Relaxed structures from a DFT study of these cases:
- Ga in place of one N atom in the top plane of the TiN(100) surface
- Ga in place of one N atom 2.1 Å below the TiN(100) surface
- Ga in place of one N atom 4.3 Å below the TiN(100) surface

They can include metastable forms, forms that only their symmetry keeps from distorting, and reference structures, such as a clean host or a free molecule. Many lattices were held, and may come from another functional. Learned potentials proposed many of the starting structures, and made any amorphous part.

A slab (1 Ga, 47 N and 48 Ti atoms), relaxed in rev-vdW-DF2 with the first 32 atoms held:
96
Lattice="8.4645 0 0 0 8.4645 0 0 0 24.1" pbc="T T F"
N 0 0 5.5
Ti 2.116 0 5.5
N 4.232 0 5.5
Ti 6.348 0 5.5
Ti 0 2.116 5.5
N 2.116 2.116 5.5
Ti 4.232 2.116 5.5
N 6.348 2.116 5.5
N 0 4.232 5.5
Ti 2.116 4.232 5.5
N 4.232 4.232 5.5
Ti 6.348 4.232 5.5
Ti 0 6.348 5.5
N 2.116 6.348 5.5
Ti 4.232 6.348 5.5
N 6.348 6.348 5.5
Ti 0 0 7.616
N 2.116 0 7.616
Ti 4.232 0 7.616
N 6.348 0 7.616
N 0 2.116 7.616
Ti 2.116 2.116 7.616
N 4.232 2.116 7.616
Ti 6.348 2.116 7.616
Ti 0 4.232 7.616
N 2.116 4.232 7.616
Ti 4.232 4.232 7.616
N 6.348 4.232 7.616
N 0 6.348 7.616
Ti 2.116 6.348 7.616
N 4.232 6.348 7.616
Ti 6.348 6.348 7.616
N 0 -0.001 9.733
Ti 0 2.116 9.721
N 2.115 2.116 9.736
Ti 4.232 2.116 9.72
N 6.349 2.116 9.736
N 0 4.233 9.733
Ti 2.114 4.234 9.727
N 4.232 4.233 9.736
Ti 6.35 4.234 9.727
Ti 0 6.348 9.735
N 2.115 6.348 9.733
Ti 4.232 6.348 9.721
N 6.349 6.348 9.733
Ti 2.114 8.462 9.728
N 4.232 8.463 9.736
Ti 6.35 8.462 9.727
N 2.117 0.001 11.817
N 6.347 0.001 11.817
N 0 2.116 11.813
N 4.232 2.116 11.801
N 2.117 4.231 11.817
N 6.347 4.231 11.817
N 0 6.348 11.831
N 4.232 6.348 11.813
Ti 0 0.007 11.862
Ti 4.232 0.008 11.859
Ti 2.124 2.116 11.859
Ti 6.341 2.116 11.859
Ti 0 4.225 11.862
Ti 4.232 4.225 11.859
Ti 2.123 6.348 11.862
Ti 6.341 6.348 11.862
Ti 0 2.116 13.898
Ti 4.232 2.116 13.883
Ti 2.084 4.264 13.921
Ti 6.38 4.264 13.921
Ti -0.001 6.348 13.882
Ti 4.232 6.348 13.898
Ti 2.084 8.433 13.921
Ti 6.38 8.433 13.921
N 4.232 0.003 13.958
N 2.119 2.116 13.958
N 6.345 2.116 13.958
N 0 4.233 13.995
N 4.232 4.229 13.958
N 2.115 6.348 13.995
N 6.349 6.348 13.995
N 0 8.463 13.995
Ti 4.232 0.035 15.929
Ti 2.151 2.116 15.929
Ti 6.313 2.116 15.929
Ti 4.232 4.197 15.929
Ti 0 0.117 16.007
Ti 0 4.115 16.007
Ti 2.232 6.348 16.007
Ti 6.231 6.348 16.007
N 2.134 0.019 16.072
N 6.329 0.019 16.072
N 0 2.116 16.131
N 4.232 2.116 16.103
N 2.134 4.214 16.072
N 6.33 4.214 16.072
N 4.232 6.348 16.131
Ga -0.001 6.348 17.413

A slab (1 Ga, 47 N and 48 Ti atoms), relaxed in rev-vdW-DF2 with the first 32 atoms held:
96
Lattice="8.4645 0 0 0 8.4645 0 0 0 24.1" pbc="T T F"
N 0 0 5.5
Ti 2.116 0 5.5
N 4.232 0 5.5
Ti 6.348 0 5.5
Ti 0 2.116 5.5
N 2.116 2.116 5.5
Ti 4.232 2.116 5.5
N 6.348 2.116 5.5
N 0 4.232 5.5
Ti 2.116 4.232 5.5
N 4.232 4.232 5.5
Ti 6.348 4.232 5.5
Ti 0 6.348 5.5
N 2.116 6.348 5.5
Ti 4.232 6.348 5.5
N 6.348 6.348 5.5
Ti 0 0 7.616
N 2.116 0 7.616
Ti 4.232 0 7.616
N 6.348 0 7.616
N 0 2.116 7.616
Ti 2.116 2.116 7.616
N 4.232 2.116 7.616
Ti 6.348 2.116 7.616
Ti 0 4.232 7.616
N 2.116 4.232 7.616
Ti 4.232 4.232 7.616
N 6.348 4.232 7.616
N 0 6.348 7.616
Ti 2.116 6.348 7.616
N 4.232 6.348 7.616
Ti 6.348 6.348 7.616
N -0.001 0.001 9.743
Ti 2.116 0.004 9.736
N 4.233 0.001 9.743
Ti 6.348 0.008 9.72
N 2.116 2.116 9.734
Ti 4.24 2.116 9.72
N 6.348 2.116 9.742
Ti 8.457 2.116 9.72
N -0.001 4.232 9.743
Ti 2.116 4.229 9.736
N 4.233 4.232 9.743
Ti 6.348 4.225 9.72
N 2.116 6.348 9.696
Ti 4.236 6.349 9.736
N 6.348 6.348 9.735
Ti 8.461 6.349 9.736
Ti 2.116 6.348 11.747
N 2.116 0.006 11.83
N 6.348 0.004 11.821
Ti 2.116 2.116 11.847
N 4.236 2.116 11.821
N 8.461 2.116 11.821
N 2.116 4.227 11.83
N 6.348 4.229 11.821
N 4.238 6.348 11.83
Ti 6.348 6.349 11.847
N 8.459 6.348 11.83
Ti 4.234 0.001 11.877
Ti 8.463 0.001 11.877
Ti 6.349 2.116 11.874
Ti 4.234 4.231 11.877
Ti 8.463 4.231 11.877
Ti 6.349 0.004 13.94
Ti 2.116 0.171 13.912
Ti 4.236 2.116 13.94
Ti 8.461 2.116 13.94
Ti 2.116 4.062 13.911
Ti 6.349 4.229 13.94
Ti 4.403 6.349 13.911
Ti 8.294 6.349 13.911
N 4.246 0.014 13.998
N 8.451 0.014 13.998
N 2.116 2.116 14.01
N 6.349 2.116 13.994
N 4.246 4.219 13.998
N 8.451 4.219 13.998
N 6.349 6.349 14.01
Ga 2.116 6.349 14.175
Ti 2.116 2.116 16.012
Ti 6.349 2.116 15.975
Ti 0.012 4.244 15.988
Ti 4.221 4.245 15.988
Ti 6.349 6.349 16.012
Ti 0.012 8.453 15.988
Ti 4.221 8.453 15.988
N 6.349 0.011 16.137
N 4.243 2.116 16.137
N 8.454 2.116 16.137
N 6.349 4.222 16.136
N 2.116 0.019 16.25
N 2.116 4.214 16.249
N 4.251 6.349 16.25
N 8.446 6.349 16.249
Ti 2.116 6.349 16.455

A slab (1 Ga, 47 N and 48 Ti atoms), relaxed in rev-vdW-DF2 with the first 32 atoms held:
96
Lattice="8.4645 0 0 0 8.4645 0 0 0 24.1" pbc="T T F"
N 0 0 5.5
Ti 2.116 0 5.5
N 4.232 0 5.5
Ti 6.348 0 5.5
Ti 0 2.116 5.5
N 2.116 2.116 5.5
Ti 4.232 2.116 5.5
N 6.348 2.116 5.5
N 0 4.232 5.5
Ti 2.116 4.232 5.5
N 4.232 4.232 5.5
Ti 6.348 4.232 5.5
Ti 0 6.348 5.5
N 2.116 6.348 5.5
Ti 4.232 6.348 5.5
N 6.348 6.348 5.5
Ti 0 0 7.616
N 2.116 0 7.616
Ti 4.232 0 7.616
N 6.348 0 7.616
N 0 2.116 7.616
Ti 2.116 2.116 7.616
N 4.232 2.116 7.616
Ti 6.348 2.116 7.616
Ti 0 4.232 7.616
N 2.116 4.232 7.616
Ti 4.232 4.232 7.616
N 6.348 4.232 7.616
N 0 6.348 7.616
Ti 2.116 6.348 7.616
N 4.232 6.348 7.616
Ti 6.348 6.348 7.616
Ti 4.232 2.116 9.588
Ti 0 2.116 9.712
N 2.104 2.116 9.742
N 6.36 2.116 9.742
Ti 2.112 4.237 9.735
N 4.232 4.244 9.742
Ti 6.353 4.237 9.735
Ti 0 6.348 9.726
Ti 4.232 6.348 9.712
Ti 2.112 8.46 9.735
N 4.232 8.453 9.742
Ti 6.353 8.46 9.735
N 0 0 9.76
N 0 4.233 9.76
N 2.116 6.349 9.76
N 6.349 6.349 9.76
N 0 2.116 11.845
N 4.232 6.349 11.845
Ti 1.944 2.116 11.928
Ga 4.232 2.116 11.892
Ti 6.52 2.116 11.928
N 2.101 4.248 11.866
N 6.363 4.248 11.866
Ti 0 4.253 11.908
Ti 4.232 4.404 11.928
N 0 6.349 11.853
Ti 2.095 6.348 11.908
Ti 6.369 6.348 11.908
Ti 4.232 8.293 11.928
Ti 0 8.444 11.908
N 2.1 8.449 11.866
N 6.364 8.449 11.866
Ti 2.125 0.009 13.982
Ti 6.34 0.009 13.982
Ti 0 2.116 14.024
N 0 4.237 14.026
Ti 2.124 4.224 13.982
Ti 6.34 4.224 13.982
Ti 0 6.348 13.978
N 2.111 6.348 14.026
Ti 4.232 6.349 14.024
N 6.353 6.348 14.026
N 0 8.46 14.026
N 2.102 2.116 14.058
N 6.362 2.116 14.058
N 4.232 4.246 14.058
N 4.232 8.451 14.058
Ti 4.232 2.116 14.21
Ti 0 4.251 16.007
Ti 2.097 6.348 16.007
Ti 6.367 6.348 16.007
Ti 0 8.446 16.007
Ti 2.096 2.116 16.052
Ti 6.368 2.116 16.052
Ti 4.232 4.252 16.052
Ti 4.232 8.444 16.053
N 0 2.116 16.194
N 2.108 4.24 16.187
N 6.356 4.24 16.187
N 0 6.348 16.177
N 4.232 6.348 16.194
N 2.108 8.457 16.187
N 6.356 8.457 16.187
N 4.232 2.116 16.296
